Computed values

[r2SCAN+rVV10] otherwise H-covered Si(001)-2×1 with rebonded SB steps, reaction PH3(g) → PH2* + H* (dissociative adsorption) at two neighbouring rebonded atoms at a step's foot (bare Ge and bare Ge), 4.73 nm² cell: zero-point correction to the activation barrier (from the adsorbed state) = -0.11 eV, zero-point correction to the transition-state energy (relative to the separated reactants) = -0.03 eV, zero-point correction to the adsorption energy before reaction = 0.08 eV, zero-point correction to the reaction energy (from the separated reactants to the product) = 0.04 eV